Simulation summary

1. the gas-phase dissociative ionization e⁻ + ZnF(OH) → ZnF⁺ + OH + 2 e⁻: CCSD(T)//ωB97X-D3(BJ) (remark: not checked against measurements) thermochemical threshold energy at 0 K 13.60 eV